Simulation summary

formula & space group & system & theory & remark & result \\
\hline
monoclinic HfO2 & P21/c & Al on Hf's site next to Ta on Hf's site, charge 0, atom: Al with 6 O at 1.85 to 2.07 Å, part of the defect & r2SCAN ΔSCF & such values missed their lab check, which had only other elements & Al 2p binding energy minus that of aluminum substituting for hafnium in charge state -1 0.16 eV; initial-state contribution to the Al 2p core-level shift relative to substitutional Al on the Hf site in charge state -1 0.16 eV; final-state screening term in ΔE$_{B}$(Al 2p) relative to Al_Hf(q = -1) 0.00 eV \\
zinc-blende AlAs & F-43m & Zn on Al's site, charge -1, atom: Al with 4 As at 2.43 to 2.47 Å, 4.0 Å from the defect & PBEsol ΔSCF on r2SCAN geometries & such values missed their lab check, which had only other elements; one k-point can split like atoms by about 0.3 eV & E$_{B}$(Al 2p) − E$_{B}$(Al 2p, perfect crystal) -0.35 eV \\
4H-silicon carbide & - & substitutional vanadium impurity at the silicon site adjacent to a substitutional aluminum impurity at the silicon site, 4H polytype, charge 0, on the Si site with 4 C at 1.89 to 1.90 Å and the Si site with 4 C at 1.88 to 1.89 Å, atom: Al with 4 C at 1.96 to 2.03 Å, part of the defect & HSE06 ΔSCF on r2SCAN geometries & such values missed their lab check, which had only other elements & Al 2p binding energy minus that of aluminum substituting for silicon in charge state -1 0.62 eV \\
zircon-type hafnium silicate & - & phosphorus-aluminum pair (P$_{Si}$–Al$_{Si}$), charge 0, atom: Al with 4 O at 1.72 to 1.73 Å, part of the defect & HSE06 ΔSCF on r2SCAN geometries & such values missed their lab check, which had only other elements & Al 2p binding energy minus that of aluminum substituting for silicon in charge state -1 0.29 eV \\
a-Al$_{2}$O$_{3}$ between two W(110) contacts (6.2 extra O/nm²) & - & Al atom (bonded to 3 O at 1.73 to 1.78 Å and 1 N at 1.84 Å; bonded to the added N; 3.0 Å into the amorphous Al2O3 from the electrode's outer plane) at N on O's site (1.2 Å outside the electrode's outer plane) in a stack & LAK ΔSCF on r2SCAN geometries & atoms' shifts narrowly missed their lab check; one small model of the interface; the stack has a lower, rebuilt form; the shift's zero is unsure by a few tenths of an eV; the frozen core made Al's shifts 12% off in test molecules & E$_{B}$(Al 2p) − ⟨E$_{B}$⟩(Al 2p in defect-free amorphous Al$_{2}$O$_{3}$, 3–5.5 Å from the metal) -1.19 eV \\
amorphous Al$_{2}$O$_{3}$ sandwiched between TaN(001) electrodes with 4.8 additional O atoms/nm² & - & Al atom (bonded to 1 F at 1.71 Å and 3 O at 1.75 to 1.79 Å; bonded to the added F; 3.5 Å into the amorphous Al2O3 from the electrode's outer plane) at interstitial F (2.0 Å into the amorphous Al2O3 from the electrode's outer plane) in a stack & LAK ΔSCF on r2SCAN geometries & atoms' shifts narrowly missed their lab check; one small model of the interface; the stack has a lower, rebuilt form; the shift's zero is unsure by a few tenths of an eV; the frozen core made Al's shifts 12% off in test molecules & E$_{B}$(Al 2p) − ⟨E$_{B}$⟩(Al 2p in defect-free amorphous Al$_{2}$O$_{3}$, 3–5.5 Å from the metal) 0.63 eV \\
non-crystalline Al$_{2}$O$_{3}$ on (001)-oriented In$_{2}$O$_{3}$ in the bixbyite structure & - & Al atom (bonded to 4 O at 1.75 to 1.84 Å; 1.9 Å from the defect's centre; 0.9 Å into the amorphous Al2O3 from the interface) at an O vacancy (charge 0; 0.1 Å into the amorphous Al2O3 from the interface) in a stack & r2SCAN ΔSCF on HSE06 geometries & atoms' shifts narrowly missed their lab check; one small model of the interface; includes a wider rearrangement of the stack; the frozen core made Al's shifts 12% off in test molecules & Al 2p binding energy shift with respect to the same atom without the defect 0.06 eV \\
C-type yttrium oxide & - & hafnium-aluminum pair (Hf$_{Y}$–Al$_{Y}$), charge -1, on the Y site with 6 O at 2.25 to 2.33 Å and the Y site with 6 O at 2.28 Å, atom: Al with 2 O at 1.77 to 1.79 Å, part of the defect & HSE06 ΔSCF on r2SCAN geometries & such values missed their lab check, which had only other elements & Al 2p binding energy minus that of aluminum substituting for yttrium in charge state 0 -1.28 eV \\
amorphous Al$_{2}$O$_{3}$/amorphous InGaZnO$_{4}$ heterostructure & - & Al atom (bonded to 3 O at 1.75 to 1.77 Å and 1 N at 1.88 Å; bonded to the added N; 1.8 Å into the amorphous Al2O3 from the interface) at an O vacancy with 2 N in place of 2 O beside it (charge +3; spin moment 1 μB; 0.5 Å into the amorphous Al2O3 from the interface) in a stack & r2SCAN ΔSCF on HSE06 geometries & atoms' shifts narrowly missed their lab check; one small model of the interface; the mean of any spin-split line; includes a wider rearrangement of the stack; an unsure alignment; atoms move off their sites; the frozen core made Al's shifts 12% off in test molecules & E$_{B}$ − ⟨E$_{B}$⟩ for Al 2p (average taken inside the amorphous Al$_{2}$O$_{3}$ without the defect) 0.56 eV \\